We ran DFT-PBEsol on HfMoN2 in P-6m2 and found that its V/N is 10.7 Å³ per atom.

When nickel oxide in R-3m (-2.4% uniaxial strain parallel to [0001]) is calculated with revPBE, the directional harmonic mean hole mass ⟨1/m_h*⟩⁻¹ is 1.081 m₀ and the largest on-site spin moment is 1.341 μB. Experiment gives unstrained NiO (rhombohedral, R-3m) an ordered moment of 2 μB (for Ni, neutron diffraction). Experiment gives unstrained NiO (rocksalt, Fm-3m) a hole mass of 6 m_e.

We ran PBE+D3(BJ) on Cu3Bi in Fm-3m and found that its DOS within ~0.2 eV of E_F is 0.351 states/eV per atom and its average v_F is 7.963 10⁵ m/s.

We ran DFT-PBEsol on CdZn2O3 in Cm (+3% uniaxial strain parallel to [100]) and found that its longest Zn–neighbour distance in the first coordination sphere is 2.031 Å and its strain averaged over the two transverse directions is -1.083 %.